Computed values

Pd2Te2SeS [P2_1, No. 4], neutral S-on-Te antisite defect (site 1 of 2), 24-site supercell
functional: r2SCAN+rVV10
mean outward shift of the defect site's first shell of neighbours: -0.100 Å
largest shift of a host atom: 0.168 Å

intermetallic Nb3Zn [Pm-3n, No. 223], neutral Zn-on-Nb antisite defect, 32-site supercell
functional: r2SCAN
mean outward shift of the defect site's first shell of neighbours: 0.002 Å
largest shift of a host atom: 0.085 Å

Sc5CN4 [I4/m], neutral Sc vacancy (next to 2 C and 4 N), 30-atom cell
functional: r2SCAN
mean outward shift of the defect site's first shell of neighbours: 0.133 Å
largest shift of a host atom: 0.165 Å

Cd3SeTe2 [Cm, No. 8], neutral Cd vacancy (site 4 of 6), 36-site supercell
functional: r2SCAN
mean outward shift of the defect site's first shell of neighbours: -0.173 Å
largest shift of a host atom: 0.237 Å